Calculated properties

* N substituting for O near the interface of Al2O3 on Al0.25Ga0.75N(0001), amorphous Al2O3 side of interface 1, 1.0 Å in, Al0.25Ga0.75N Ga face (0001), bonded to 2 Al + 1 Ga: HISS (remark: one site in one model; shallow levels aren't counted; the defect moves or rebonds away from this site; a nearby site is lower; a lower state of another sort isn't counted; includes a wider rearrangement of the stack; a more oxidized form may be more stable) stable charge with the Fermi level at the VBM of Al0.25Ga0.75N 5 e, stable charge with the Fermi level at the CBM of Al0.25Ga0.75N -1 e
* N vacancy near the interface of Si3N4 on the polar faces of Al0.25Ga0.75N, interface 1, metal-polar (0001) surface of Al0.25Ga0.75N adjoining Si3N4: site 1.4 Å within Al0.25Ga0.75N, bonded to 4 Ga: r²SCAN (remark: one site in one model; shallow levels aren't counted) stable charge with the Fermi level at the VBM of Al0.25Ga0.75N 3 e, stable charge with the Fermi level at the CBM of Al0.25Ga0.75N 0.00 e
* near-interface V_Ga for SiO2 on polar-face Al0.25Ga0.75N, interface 1, metal-polar (0001) surface of Al0.25Ga0.75N adjoining SiO2: site 5.8 Å within Al0.25Ga0.75N, bonded to 4 N: r²SCAN (remark: one site in one model; shallow levels aren't counted; the defect moves or rebonds away from this site; a broken-symmetry spin state) stable charge with the Fermi level at the VBM of Al0.25Ga0.75N 3 e, stable charge with the Fermi level at the CBM of Al0.25Ga0.75N -3 e